Calculated properties

The reaction Si-C + HBr → Si-Br + H-C of one molecule with one Si-C bond in organosilicate glass (SiCOH) with CH2 as a quarter of its bridges (modelled as Si32C16O48H32) (at one 1.87 Å bond picked for a low transition state, with the attacked Si bonded to 2 O and 2 C, and the leaving C to 2 H and 2 Si at angles of 109°, 110° and 111° to the bond, with the molecule beside it, before it reacts) was studied in r2SCAN+rVV10 (remark: the glass is a bond-switching model), where its distance from the attacked Si to the leaving C equals 1.87 Å, its distance from the attacked Si to the molecule's Br equals 3.98 Å, its distance from the molecule's Br to the transferred H equals 1.45 Å and its distance from the leaving C to the transferred H equals 3.47 Å.

Within r2SCAN+rVV10, the reaction Si-C + H2S → Si-SH + H-C of one molecule with one Si-C bond in a-SiC:H with 42 at.% H (modeled as Si40C44H60) (at one 1.9 Å bond picked for a low transition state, with the attacked Si bonded to 4 C, and the leaving C to 4 Si at angles of 84°, 104° and 136° to the bond, at the transition state) (remark: the glass is a bond-switching model) is found to have a distance from the attacked Si to the leaving C of 2.55 Å, a distance from the attacked Si to the molecule's S of 2.85 Å, a distance from the molecule's S to the transferred H of 2.27 Å and a distance from the leaving C to the transferred H of 1.13 Å.

Within r2SCAN+rVV10, the reaction Si-C + H2 → Si-H + H-C of one molecule with one Si-C bond in hydrogenated amorphous silicon carbonitride (SiCN:H) with 21% H (modelled as Si46N32C26H28) (at one 1.91 Å bond picked as typical, with the attacked Si bonded to 2 N and 2 C, and the leaving C to 1 H and 3 Si at angles of 97°, 112° and 127° to the bond, with the molecule beside it, before it reacts) (remark: the glass is a bond-switching model) is found to have a distance from the attacked Si to the leaving C of 1.91 Å, a distance from the attacked Si to the molecule's attacking H of 4.17 Å, a distance from the molecule's attacking H to the transferred H of 0.75 Å and a distance from the leaving C to the transferred H of 5.08 Å.

The reaction Si-C + CH3OH → Si-OCH3 + H-C of one molecule with one Si-C bond in amorphous Si42C10O64 cell representing H-free SiOC with 9 at.% C (product end of the path, representative 1.92 Å Si–C bond, Si with 2 O and 2 C, departing C with 4 Si at 100°, 110° and 113° to the bond) was studied in r2SCAN+rVV10 (remark: the glass is a bond-switching model), where its distance from the attacked Si to the leaving C equals 3.25 Å, its distance from the attacked Si to the molecule's O equals 1.65 Å, its distance from the molecule's O to the transferred H equals 3.53 Å and its distance from the leaving C to the transferred H equals 1.11 Å.

Within r2SCAN+rVV10, the reaction Si-C + CH3OH → Si-OCH3 + H-C of one molecule with one Si-C bond in amorphous SiBCN with 8 at.% H (Si28B24N54C8H10 model) (transition structure for one typical scissile bond (originally 1.81 Å), attack at Si bearing 2 N and 2 C, leaving-group C attached to 2 B and 2 Si at 81°, 104° and 132° to the intact bond) (remark: the glass is a bond-switching model; other bonds change too; the attacked bond doesn't fully break) is found to have a distance from the attacked Si to the leaving C of 1.93 Å, a distance from the attacked Si to the molecule's O of 1.93 Å, a distance from the molecule's O to the transferred H of 1.52 Å and a distance from the leaving C to the transferred H of 1.13 Å.